First-principles data

r2SCAN+rVV10 predicts that the reaction TaCl5 → TaCl4* + Cl* (dissociative adsorption) on TiN(100) clean surface (lateral cell area of 1.16 nm²) has a transition-state interatomic distance of the Ta–Cl bond broken in the reaction of 3.34 angstrom and a lower bound on the imaginary frequency of the transition state of 67 cm^-1.